First-principles data

r2SCAN gives La2Pt3Al5 [Ibam] a Fermi-level DOS including spin-orbit effects of 0.48 per eV per atom and an atomization energy per atom with SOC of 5.17 eV atom⁻¹.

r2SCAN predicts that Ag3In2Ga [Cmcm] has an enthalpy of formation of 0.02 eV atom⁻¹.

r2SCAN predicts that Ca2Cu3InGa4 [P-4m2] has an enthalpy of formation of -0.35 eV atom⁻¹.

r2SCAN+rVV10 gives K2PrInI6 [R3] a number of electrons in occupied 3p states per K atom of 6.0, a band center ε_3p − E_VBM of occupied K states of -13.46 eV, a number of electrons in occupied 5d states per Pr atom of 1.8, a number of electrons in occupied 5s states per In atom of 1.9, a band center ε_5s − E_VBM of occupied In states of -2.63 eV and a number of electrons in occupied 5p states per In atom of 1.0.

r2SCAN+U shifted to the HSE06 gap predicts that MnSnRuO6 [P42nm] has a n(0) of 2.75, an electronic dielectric constant of 7.58, a n(589 nm) of 3.64, a long-wavelength Δn of 0.296, a refractive-index anisotropy at 589 nm of 0.541 and a direct-transition absorption onset at α = 1 × 10⁴ cm⁻¹ of 1.54 eV.

r2SCAN predicts that TiFeGe [Pnma] has a magnetisation μ0M of 0.55 T and a spin polarization ratio at the Fermi level of -43 %.

r2SCAN predicts that CmTeF [P4/nmm] has a mh* (ab plane) of 0.37 mₑ and a hole effective mass along the c axis of 7.9 mₑ.

r2SCAN+rVV10 shifted to the HSE06 gap gives ordered Sr0.5Ca0.5PbBr4 [P2/m] a direct-transition absorption onset at α = 1 × 10⁴ cm⁻¹ of 4.37 eV, a computed absorption onset relative to the band gap of 0.39 eV, a direct-transition absorption onset at α = 10 × 10⁴ cm⁻¹ of 4.76 eV, a 589 nm absorption coefficient due to k-conserving transitions of 0.00 per μm and a maximum theoretical PV efficiency for a 0.5-micrometer-thick absorber (direct absorption only) of 0.0 %.